Simulation summary

Q: What does GW (G0W0 from PBE) give for antifluorite sodium selenide?
A: The theoretical E$_{g}$^dir is 3.547 eV.

Task: estimate the PBE result for orthorhombic Ba$_{2}$TiSnO$_{6}$ [Amm2].
Answer: theoretical E$_{g}$^dir 2.338 eV

Task: estimate the HSE06@PBE result for monoclinic In$_{2}$SeS [Pm] (-1% [100] uniaxial strain).
Answer: theoretical E$_{g}$^dir 1.243 eV

Q: What does HSE03 give for rhombohedral B$_{5}$NP$_{2}$As$_{2}$ [R3m]?
A: The theoretical E$_{g}$^dir is 0.600 eV.

Task: estimate the rVV10 result for double perovskite MgLa$_{2}$TiO$_{6}$ (+2% [100] uniaxial strain).
Answer: theoretical E$_{g}$^dir 3.078 eV

As measured, CuI (F-43m) has a band gap of 3.12 eV (γ, cubic, direct, at low temperature).
Task: estimate the GW (G0W0 from PBE) result for zinc-blende copper iodide.
Answer: theoretical E$_{g}$^dir 1.722 eV

Q: What does PBE give for monoclinic Zn$_{2}$GaSc$_{3}$O$_{8}$ [Cm]?
A: The theoretical E$_{g}$^dir is 2.679 eV.

Task: estimate the rev-vdW-DF2 result for orthorhombic Al$_{3}$B$_{3}$N$_{5}$As [Amm2].
Answer: theoretical E$_{g}$^dir 0.827 eV

Q: What does GFN1-xTB (tight binding) give for trigonal TiMoS$_{2}$Se$_{2}$ [P3m1] (remark: doubtful: it relaxed to a cell whose proportions differ from the given one's by over 8%)?
A: The theoretical E$_{g}$^dir is 0.445 eV.

Q: What does MS2 give for HfSi3C4 [P-4m2]?
A: The theoretical E$_{g}$^dir is 1.192 eV.

Task: estimate the r²SCAN result for Ga2AlAs2Sb [P3m1].
Answer: theoretical E$_{g}$^dir 0.236 eV

Q: What does HSE06@PBE give for monoclinic In$_{2}$Ga$_{3}$AlN$_{6}$ [Cm] ((100)-plane biaxial strain: +2.4%)?
A: The theoretical E$_{g}$^dir is 1.917 eV.